DFT results

1. Zr4Pd2In5 [P2/m]: DFT (r2SCAN) formation energy -0.51 eV atom⁻¹